| Compound | Symmetry | Case | Functional | Result |
|---|---|---|---|---|
| CoIn | Pm-3m | - | SevenNet-0 (machine-learned potential) | shear modulus (Hill average) 23.76 GPa; Young's modulus (Hill average) 67.43 GPa; elastic constant C11 151.6 GPa; elastic constant C12 132.7 GPa; elastic constant C44 43.24 GPa; Poisson's ratio (Hill average) 0.419 |
| PtIn7 | Fm-3m | - | MACE-MPA-0 (machine-learned potential) | shear modulus (Hill average) 5.87 GPa; Young's modulus (Hill average) 16.97 GPa; elastic constant C11 58.02 GPa; elastic constant C12 48.03 GPa; elastic constant C44 6.54 GPa; Poisson's ratio (Hill average) 0.445 |
| La3HgO | Pm-3m | - | MACE-MPA-0 (machine-learned potential) | shear modulus (Hill average) 28.22 GPa; Young's modulus (Hill average) 74.31 GPa; elastic constant C11 109.6 GPa; elastic constant C12 46.53 GPa; elastic constant C44 26.21 GPa; Poisson's ratio (Hill average) 0.317 |
| Cd3SbCl3 | Pm-3m | - | PET-OMat-S (machine-learned potential) | shear modulus (Hill average) 17.16 GPa; Young's modulus (Hill average) 44.91 GPa; elastic constant C11 74.07 GPa; elastic constant C12 21.59 GPa; elastic constant C44 12.83 GPa; Poisson's ratio (Hill average) 0.308 |
| Sc2RuIr | Fm-3m | - | MACE-MPA-0 (machine-learned potential) | shear modulus (Hill average) 81.83 GPa; Young's modulus (Hill average) 210.3 GPa; elastic constant C11 302.1 GPa; elastic constant C12 93.07 GPa; elastic constant C44 69.42 GPa; Poisson's ratio (Hill average) 0.285 |
| VTiTaB3 | Imm2 | - | PET-OMat-S (machine-learned potential) | shear modulus (Hill average) 107.1 GPa; Young's modulus (Hill average) 276.5 GPa; Poisson's ratio (Hill average) 0.291; longitudinal speed of sound in a polycrystal 6.854 km/s; transverse speed of sound in a polycrystal 3.724 km/s; elastic Debye temperature 553.1 K |
| Eu2BiSb2 | Immm | - | PET-OMat-S (machine-learned potential) | shear modulus (Hill average) 18.54 GPa; Young's modulus (Hill average) 48.18 GPa; Poisson's ratio (Hill average) 0.299; longitudinal speed of sound in a polycrystal 2.874 km/s; transverse speed of sound in a polycrystal 1.538 km/s; elastic Debye temperature 161.0 K |
| strontium astatide | P-3m1 | lattice fixed to that of CaAt2 | rev-vdW-DF2 | shear modulus (Hill average) 8.76 GPa; Young's modulus (Hill average) 23.08 GPa; elastic constant C11 33.54 GPa; elastic constant C12 12.92 GPa; elastic constant C13 15.72 GPa |
| KB2AsO6 | R-3 | lattice fixed to that of KB2SbO6 | SevenNet-0 (machine-learned potential) | shear modulus (Hill average) 32.69 GPa; Young's modulus (Hill average) 76.87 GPa; elastic constant C11 172.5 GPa; elastic constant C12 15.32 GPa; elastic constant C13 11.41 GPa; elastic constant C33 32.96 GPa |
| Cd2Hf7O16 | R-3 | - | SevenNet-0 (machine-learned potential) | shear modulus (Hill average) 66.09 GPa; Young's modulus (Hill average) 176.4 GPa; elastic constant C11 267.6 GPa; elastic constant C12 133.4 GPa; elastic constant C13 129.1 GPa; elastic constant C33 280.4 GPa |
| YTi2Co2 | I4/mmm | - | MACE-MPA-0 (machine-learned potential) | shear modulus (Hill average) 47.99 GPa; Young's modulus (Hill average) 127.1 GPa; elastic constant C11 176.1 GPa; elastic constant C12 101.7 GPa; elastic constant C13 92.99 GPa; elastic constant C33 161.3 GPa |
| SrWF6 | Fm-3m | started as Fm-3m | PET-MAD-S 1.6 (machine-learned potential) | shear modulus (Hill average) 19.56 GPa; Young's modulus (Hill average) 52.12 GPa; energy relative to the P312 structure -9.51 meV/atom; Poisson's ratio (Hill average) 0.332 |